tetragonal tungsten vanadium molybdenum oxide WV2MoO10 (space group No. 81)
functional: DFT-HSE06
total magnetic moment per atom: 0.14 μ_B/atom

orthorhombic Cr2OSI2 (space group No. 25), at 2 gigapascals
functional: rev-vdW-DF2
total magnetic moment per atom: 1.00 μ_B/atom